Calculated properties

PBE0-D3(BJ)/SMD//B3LYP-D4 run on the aqueous cleavage of the Mo-O bond of MoO2(OH)-OMoO2OH (a cluster model of MoO3) by OH⁻, 2 further explicit waters, etchant at 1 mol/L, hydrolysis (remark: this method missed its lab check; the change with temperature is unreliable; the metal has fewer neighbors than in many solids, so may react far more easily than its film; the metal may hold too few waters; ωB97M-V's barriers on metals are below measured ones; forms with a further bridge, which can be much lower, were left out) finished: base-10 logarithm of the per-bond Eyring rate in s⁻¹ at 80 °C and an etchant concentration of 1 mol L⁻¹ = 7.4
LC-ωPBE-D3(BJ)/SMD//B3LYP-D4 run on the aqueous oxidation of the Si-Ge bond of Si(OH)-Ge at a corner of a ten-atom cage cut from silicon and capped with H, as on a (111) face, with Si elsewhere (a cluster model of SiGe) by H2O2, 3 further explicit waters, etchant at 1 mol/L, multistep oxidation (remark: this method missed its lab check; the change with temperature is unreliable; ωB97M-V's barriers for Ge and SiGe are far above those from measured etch rates) finished: base-10 logarithm of the per-bond Eyring rate in s⁻¹ at 80 °C and an etchant concentration of 1 mol L⁻¹ = -5.7
PBE0-D3(BJ)/SMD//B3LYP-D4 run on the aqueous cleavage of the Ge-N bond of GeF3-NH2 (a cluster model of the oxidised surface of a nitride of Ge) by H2O2 (keeping its O-O bond), 3 further explicit waters, etchant at 1 mol/L, associative path (remark: this method missed its lab check; the change with temperature is unreliable) finished: base-10 logarithm of the per-bond Eyring rate in s⁻¹ at 80 °C and an etchant concentration of 1 mol L⁻¹ = 0.8
ωB97M-V/C-PCM//B3LYP-D4 run on aqueous-phase hydrolysis of the Ti-O linkage by water in the Ti(OH)3-OTi(OH)3 cluster representing TiO2, +3 explicit H2O, pure H2O, hydrolysis (remark: this method missed its lab check; the change with temperature is unreliable; the metal has fewer neighbors than in many solids, so may react far more easily than its film; the metal may hold too few waters; ωB97M-V's barriers on metals are below measured ones; forms with a further bridge, which can be much lower, were left out) finished: log10 of the pseudo-first-order Eyring rate constant per bond in s⁻¹ at 80 °C in pure water = 4.4, log10 of the pseudo-first-order Eyring rate constant per bond in s⁻¹ at 160 °C in pure water = 4.4
r2SCAN-D4/SMD//B3LYP-D4 run on Ge-Ge bond oxidation of GeH(GeH3)(OH)-GeH3 (germanium cluster model) by H2O2 with HCl in aqueous solution, 3 additional explicit water molecules, 1 M preassociated etchant, stepwise oxidation (remark: this method missed its lab check; the change with temperature is unreliable; ωB97M-V's barriers for Ge and SiGe are far above those from measured etch rates) finished: log10(k_Eyring/s⁻¹) per bond at 80 °C with 1 mol/L pre-associated etchant = -1.3
ωB97M-V/C-PCM//B3LYP-D4 run on Si-O bond breaking by the H3PO4/H3O⁺ pair in the water-solvated Si(OSiH3)2(CH3)-OSiH3 cluster model of a low-dielectric-constant organosilicate, microsolvated by 3 additional H2O, c(preassociated etchant) = 1 mol/L, direct path without an adduct (remark: this method missed its lab check; the change with temperature is unreliable) finished: log10(k_Eyring/s⁻¹) per bond at 80 °C with 1 mol/L pre-associated etchant = -2.2, log10(k_Eyring/s⁻¹) per bond at 160 °C with 1 mol/L pre-associated etchant = -1.4
ωB97M-V/C-PCM//B3LYP-D4 run on the aqueous cleavage of the Si-Si bond of SiF3-SiH3 (a cluster model of silicon) by HF with H3O⁺, 3 further explicit waters, etchant at 1 mol/L, its parts already together, associative path (remark: this method missed its lab check; the change with temperature is unreliable) finished: log10(k_Eyring/s⁻¹) per bond at 80 °C with 1 mol/L pre-associated etchant = -12.9
LC-ωPBE-D3(BJ)/SMD//B3LYP-D4 run on aqueous-phase hydrolysis of the Si-O linkage by water in the SiF3-OSi(OH)3 cluster representing SiO2, no extra explicit H2O, [etchant] = 1 M, associative mechanism (remark: this method missed its lab check; the change with temperature is unreliable) finished: log10 of the pseudo-first-order Eyring rate constant per bond in s⁻¹ at 80 °C in pure water = -4.7, log10 of the pseudo-first-order Eyring rate constant per bond in s⁻¹ at 160 °C in pure water = -2.3
ωB97M-V/C-PCM//B3LYP-D4 run on aqueous-phase reaction in which H2SO5 oxidizes the Ge-H bond of a GeH(SiH3)2-H cluster used to model SiGe, 3 additional explicit water molecules, 1 M preassociated etchant, single-step oxidation (remark: this method missed its lab check; the change with temperature is unreliable; B3LYP-D4 and ωB97M-V disagree, so the saddle may be misplaced; probably too high, as this functional overestimates saddles with a long O-O bond; ωB97M-V's barriers for Ge and SiGe are far above those from measured etch rates) finished: log10(k_Eyring/s⁻¹) per bond at 80 °C with 1 mol/L pre-associated etchant = -9.9, log10(k_Eyring/s⁻¹) per bond at 130 °C with 1 mol/L pre-associated etchant = -8.1
r2SCAN-D4/SMD//B3LYP-D4 run on aqueous-phase rupture of the Si–O linkage by the HF2⁻ ion in gallium silicate modeled as the cluster Si(OH)3-OGa(OH)2(H2O), 3 additional explicit water molecules, 1 M etchant, associative mechanism (remark: this method missed its lab check; the change with temperature is unreliable; the metal has fewer neighbors than in many solids, so may react far more easily than its film; the metal may hold too few waters; forms with a further bridge, which can be much lower, were left out) finished: base-10 logarithm of the per-bond Eyring rate in s⁻¹ at 80 °C and an etchant concentration of 1 mol L⁻¹ = 6.0
LC-ωPBE-D3(BJ)/SMD//B3LYP-D4 run on oxidation of the Si-Si bond in the SiGe cluster model SiF3-Si(SiH3)2GeH3 by aqueous H2O2, extra explicit H2O: 3, etchant: 1 mol/L, reaction type: multistep oxidation (remark: this method missed its lab check; the change with temperature is unreliable) finished: base-10 logarithm of the per-bond Eyring rate in s⁻¹ at 80 °C and an etchant concentration of 1 mol L⁻¹ = 0.0
ωB97M-V/C-PCM//B3LYP-D4 run on Si–C cleavage reaction Si(OH)2F–CH3 + 2 HF in water (cluster model of low-k OSG), with 3 extra water molecules treated explicitly, 1 mol L⁻¹ preassembled etchant, via an associative pathway (remark: this method missed its lab check; the change with temperature is unreliable; B3LYP-D4 and ωB97M-V disagree, so the saddle may be misplaced) finished: log10(k_Eyring/s⁻¹) per bond at 80 °C with 1 mol/L pre-associated etchant = -9.9
ωB97M-V/C-PCM//B3LYP-D4 run on Zr–N hydrolysis step in wet etching of surface-oxidized zirconium nitride by aqueous acid (H3O⁺ on the Zr(OH)3-NHZr(OH)3 cluster), 3 additional explicit water molecules, 1 M etchant, hydrolysis (remark: this method missed its lab check; the metal has fewer neighbors than in many solids, so may react far more easily than its film; the metal may hold too few waters; ωB97M-V's barriers on metals are below measured ones; forms with a further bridge, which can be much lower, were left out) finished: base-10 logarithm of the per-bond Eyring rate in s⁻¹ at 25 °C and an etchant concentration of 1 mol L⁻¹ = 1.9
ωB97M-V/SMD//B3LYP-D4 run on aqueous reaction Hf(OH)3-OSi(OH)3 + H3PO4 (Hf–O cleavage, Hf silicate cluster model), 3 added explicit waters, c(etchant) = 1 mol/L, via initial addition of the new group to the metal (remark: this method missed its lab check; the metal has fewer neighbors than in many solids, so may react far more easily than its film; the metal may hold too few waters; ωB97M-V's barriers on metals are below measured ones; forms with a further bridge, which can be much lower, were left out) finished: base-10 logarithm of the per-bond Eyring rate in s⁻¹ at 25 °C and an etchant concentration of 1 mol L⁻¹ = 1.9
ωB97M-V/C-PCM//B3LYP-D4 run on aqueous cleavage of the Ti-N bond of Ti(OOH)(OH)2-NHTi(OH)3 (a cluster model of titanium nitride in peroxide) by water, +3 explicit H2O, pure H2O, hydrolysis (remark: this method missed its lab check; the change with temperature is unreliable; the metal has fewer neighbors than in many solids, so may react far more easily than its film; the metal may hold too few waters; ωB97M-V's barriers on metals are below measured ones; forms with a further bridge, which can be much lower, were left out) finished: log10 of the pseudo-first-order Eyring rate constant per bond in s⁻¹ at 80 °C in pure water = 9.3
ωB97M-V/C-PCM//B3LYP-D4 run on aqueous cleavage of the Ge-O bond of Ge(GeH3)(OH)2-OGeH3 (a cluster model of germanium's native oxide) by HF with H3O⁺, with 3 extra water molecules treated explicitly, 1 mol L⁻¹ preassembled etchant, via an associative pathway (remark: this method missed its lab check; the change with temperature is unreliable) finished: log10(k_Eyring/s⁻¹) per bond at 80 °C with 1 mol/L pre-associated etchant = 8.1
PBE0-D3(BJ)/SMD//B3LYP-D4 run on Si-C bond cleavage of the Si(OH)3-CF3 cluster by molecular HF in aqueous solution (pristine or plasma-exposed low-k film model), 3 additional explicit water molecules, 1 M etchant, associative mechanism (remark: this method missed its lab check; the change with temperature is unreliable) finished: base-10 logarithm of the per-bond Eyring rate in s⁻¹ at 80 °C and an etchant concentration of 1 mol L⁻¹ = -1.3
PBE0-D3(BJ)/SMD//B3LYP-D4 run on Sc-N hydrolysis step in acidic wet etching of ScN (modeled by the ScCl2(H2O)-NHSc(OH)2(H2O) cluster) with aqueous H3O⁺, 3 additional explicit water molecules, 1 M etchant, hydrolysis (remark: this method missed its lab check; the change with temperature is unreliable; the metal has fewer neighbors than in many solids, so may react far more easily than its film; the metal may hold too few waters; ωB97M-V's barriers on metals are below measured ones; forms with a further bridge, which can be much lower, were left out) finished: base-10 logarithm of the per-bond Eyring rate in s⁻¹ at 80 °C and an etchant concentration of 1 mol L⁻¹ = 3.9, base-10 logarithm of the per-bond Eyring rate in s⁻¹ at 160 °C and an etchant concentration of 1 mol L⁻¹ = 5.4
ωB97M-V/SMD//B3LYP-D4 run on aqueous-phase Si–Ge bond scission in the SiGe cluster model Si(GeH3)(OH)2-GeH3 by HF in the presence of HCl, with 3 extra water molecules treated explicitly, 1 mol L⁻¹ preassembled etchant, via an associative pathway (remark: this method missed its lab check; the change with temperature is unreliable; ωB97M-V's barriers for Ge and SiGe are far above those from measured etch rates) finished: log10(k_Eyring/s⁻¹) per bond at 80 °C with 1 mol/L pre-associated etchant = 0.9
ωB97M-V/C-PCM//B3LYP-D4 run on H3PO4-assisted SiF3-NHSi(OH)3 + H2O reaction (aqueous Si–N cleavage, silicon nitride cluster model), 3 additional explicit water molecules, 1 M etchant, associative mechanism (remark: this method missed its lab check; the change with temperature is unreliable; ωB97M-V's Si-N barriers are far below those from measured etch rates) finished: base-10 logarithm of the per-bond Eyring rate in s⁻¹ at 80 °C and an etchant concentration of 1 mol L⁻¹ = 4.4, base-10 logarithm of the per-bond Eyring rate in s⁻¹ at 160 °C and an etchant concentration of 1 mol L⁻¹ = 4.9
ωB97M-V/C-PCM//B3LYP-D4 run on breaking of the Si-O bond in a cluster model of SiGe, SiH2(GeH3)-OH, on reaction with F⁻ in the aqueous phase, 3 additional explicit water molecules, 1 M etchant, associative mechanism (remark: this method missed its lab check; the change with temperature is unreliable; rough, as its top isn't a saddle) finished: base-10 logarithm of the per-bond Eyring rate in s⁻¹ at 80 °C and an etchant concentration of 1 mol L⁻¹ = -1.9
PBE0-D3(BJ)/SMD//B3LYP-D4 run on Ti–N bond breaking by HF2⁻(aq) in the TiF3-NH2 cluster model of an oxidized Ti nitride surface, 3 added explicit waters, c(etchant) = 1 mol/L, via initial addition of the new group to the metal (remark: this method missed its lab check; the change with temperature is unreliable; another path, with a much lower barrier, may be taken instead; the metal has fewer neighbors than in many solids, so may react far more easily than its film; the metal may hold too few waters; ωB97M-V's barriers on metals are below measured ones) finished: base-10 logarithm of the per-bond Eyring rate in s⁻¹ at 80 °C and an etchant concentration of 1 mol L⁻¹ = 6.1
r2SCAN-D4/SMD//B3LYP-D4 run on aqueous reaction Si(OH)3-OH + H3O⁺ (acid hydrolysis of the Si-O bond), 6 additional explicit water molecules, 1 M etchant, associative mechanism (remark: this method missed its lab check; the change with temperature is unreliable; probably too high, as the hydronium must stay beside the bond) finished: base-10 logarithm of the per-bond Eyring rate in s⁻¹ at 80 °C and an etchant concentration of 1 mol L⁻¹ = 2.6, base-10 logarithm of the per-bond Eyring rate in s⁻¹ at 160 °C and an etchant concentration of 1 mol L⁻¹ = 2.6
PBE0-D3(BJ)/SMD//B3LYP-D4 run on the aqueous cleavage of the Ti-O bond of Ti(OH)3-OTi(OH)3 (a cluster model of TiO2) by HF, 1 further explicit water, etchant at 1 mol/L, a path on which the metal first binds the new group (remark: this method missed its lab check; the change with temperature is unreliable; the metal has fewer neighbors than in many solids, so may react far more easily than its film; the metal may hold too few waters; ωB97M-V's barriers on metals are below measured ones; forms with a further bridge, which can be much lower, were left out) finished: base-10 logarithm of the per-bond Eyring rate in s⁻¹ at 80 °C and an etchant concentration of 1 mol L⁻¹ = 4.1
PBE0-D3(BJ)/SMD//B3LYP-D4 run on aqueous-phase Si–N bond scission in the SiCN cluster model Si(CH3)3-NHSiH3 by HF in the presence of HCl, microsolvated by 3 additional H2O, c(preassociated etchant) = 1 mol/L, direct path without an adduct (remark: this method missed its lab check; the change with temperature is unreliable; ωB97M-V's Si-N barriers are far below those from measured etch rates) finished: log10(k_Eyring/s⁻¹) per bond at 80 °C with 1 mol/L pre-associated etchant = 6.1
LC-ωPBE-D3(BJ)/SMD//B3LYP-D4 run on aqueous cleavage of the Si-Ge bond of SiH2-Ge on an edge of a ten-atom cage cut from silicon and capped with H, as on a (100) face, with Si elsewhere (a cluster model of SiGe) by water, in neat water with 3 additional explicit waters, direct route without adduct formation (remark: this method missed its lab check; the change with temperature is unreliable; ωB97M-V's barriers for Ge and SiGe are far above those from measured etch rates) finished: log10 of the pseudo-first-order Eyring rate constant per bond in s⁻¹ at 80 °C in pure water = -5.0, log10 of the pseudo-first-order Eyring rate constant per bond in s⁻¹ at 160 °C in pure water = -3.2
LC-ωPBE-D3(BJ)/SMD//B3LYP-D4 run on H3PO4-mediated Si–O bond scission in the SiO2 model cluster Si(OH)2F-OSiH3 in water, 2 additional explicit water molecules, 1 M etchant, associative mechanism (remark: this method missed its lab check; the change with temperature is unreliable) finished: base-10 logarithm of the per-bond Eyring rate in s⁻¹ at 80 °C and an etchant concentration of 1 mol L⁻¹ = 3.7, base-10 logarithm of the per-bond Eyring rate in s⁻¹ at 160 °C and an etchant concentration of 1 mol L⁻¹ = 3.4
ωB97M-V/C-PCM//B3LYP-D4 run on the aqueous oxidation of the In-Sb bond of In(OH)2(H2O)-SbH2 (a cluster model of InSb) by H2O2, 3 further explicit waters, etchant at 1 mol/L, multistep oxidation (remark: this method missed its lab check; the change with temperature is unreliable; probably too high, as this functional overestimates saddles with a long O-O bond; the metal has fewer neighbors than in many solids, so may react far more easily than its film; the metal may hold too few waters; ωB97M-V's barriers on metals are below measured ones) finished: base-10 logarithm of the per-bond Eyring rate in s⁻¹ at 80 °C and an etchant concentration of 1 mol L⁻¹ = -2.6
r2SCAN-D4/SMD//B3LYP-D4 run on Ge–Si bond cleavage in GeH3-SiH3 (a cluster model of SiGe) by NH2O⁻ in aqueous solution, explicit solvation by 3 extra waters, 1 molar etchant, direct channel, not via an adduct (remark: this method missed its lab check; the change with temperature is unreliable; ωB97M-V's barriers for Ge and SiGe are far above those from measured etch rates) finished: base-10 logarithm of the per-bond Eyring rate in s⁻¹ at 80 °C and an etchant concentration of 1 mol L⁻¹ = -5.6
PBE0-D3(BJ)/SMD//B3LYP-D4 run on aqueous cleavage of the Ge-O bond in Ge(GeH3)2(OH)-OGeH3 (cluster model of germanium's native oxide) by HF2⁻, 3 additional explicit water molecules, 1 M etchant, associative mechanism (remark: this method missed its lab check; the change with temperature is unreliable) finished: base-10 logarithm of the per-bond Eyring rate in s⁻¹ at 80 °C and an etchant concentration of 1 mol L⁻¹ = 4.3
LC-ωPBE-D3(BJ)/SMD//B3LYP-D4 run on the aqueous cleavage of the Al-As bond of Al(OH)2(H2O)-AsH2 (a cluster model of AlAs) by HF, 3 further explicit waters, etchant at 1 mol/L, a path on which the metal first binds the new group (remark: this method missed its lab check; the change with temperature is unreliable; the metal has fewer neighbors than in many solids, so may react far more easily than its film; the metal may hold too few waters; ωB97M-V's barriers on metals are below measured ones) finished: base-10 logarithm of the per-bond Eyring rate in s⁻¹ at 80 °C and an etchant concentration of 1 mol L⁻¹ = 6.1
PBE0-D3(BJ)/SMD//B3LYP-D4 run on Ge–O bond cleavage in the germanium silicate cluster model GeF3–OSi(OH)3 by aqueous H2O2 with the reagent's O–O bond left intact, 3 additional explicit water molecules, 1 M etchant, associative mechanism (remark: this method missed its lab check; the change with temperature is unreliable; counts from a minimum that may not be reached) finished: base-10 logarithm of the per-bond Eyring rate in s⁻¹ at 80 °C and an etchant concentration of 1 mol L⁻¹ = 6.5